Simulation summary

- ReF6 + CH3OH → Re(CH3O)F5 + HF TS (protolysis, gas phase), along the doublet reaction coordinate: ωB97X-D3(BJ) d(H–F) of the forming bond 1.07 Å, Mayer bond order of the incipient H···F bond 0.61
- the reactant complex of the gas-phase protolysis InF2I + HI → InFI2 + HF, singlet: ωB97X-D3(BJ) separation of the hydrogen and fluorine atoms between which the reaction forms a bond 2.58 Å, Mayer bond index of the H-F bond that the reaction creates 0.00
- prereaction complex for gas-phase formation of In(NH2)3 and HF from In(NH2)2F and NH3 by protonolysis, spin singlet: ωB97X-D3(BJ) separation of the hydrogen and fluorine atoms between which the reaction forms a bond 2.60 Å, Mayer bond index of the H-F bond that the reaction creates 0.00
- gas-phase protolysis transition state [PtF6···CH3CH(CH3)OH]‡ leading to Pt(CH3CH(CH3)O)F5 + HF, step 2 of 2 on the triplet surface: ωB97X-D3(BJ) separation of the hydrogen and fluorine atoms between which the reaction forms a bond 0.95 Å, Mayer bond index of the H-F bond that the reaction creates 0.89